CdAlAsSe in R3m, p-type conduction | HSE06 with spin–orbit coupling | maximum PF/τ at 300 K 6.7 ×10¹⁰ W/(m K² s) | maximum PF/τ at 600 K 23 ×10¹⁰ W/(m K² s) | maximum PF/τ at 900 K 47 ×10¹⁰ W/(m K² s)
Ho2Si2O7 in Pnma | r²SCAN | high-frequency edge of the phonon DOS 1078 cm-1 | zone-center wavenumber νLO of the highest longitudinal mode 1078 cm-1 | average phonon wavenumber 448 cm-1 | Debye temperature ΘD based on the mean phonon frequency ⟨ω⟩ 859 K | maximum phonon gap 182 cm-1 | phonon zero-point energy EZP 83.2 meV per atom
CaZn13 in Fm-3c | r²SCAN | mean on-site force constant Φii of Ca 35 N/m | mean on-site force constant Φii of Zn 90 N/m
kurgantaite SrCaB5O9Cl·H2O | r²SCAN | mean on-site force constant Φii of Sr 92 N/m | mean on-site force constant Φii of Ca 104 N/m | mean on-site force constant Φii of H 263 N/m | mean on-site force constant Φii of B 588 N/m | mean on-site force constant Φii of O 441 N/m | mean on-site force constant Φii of Cl 48 N/m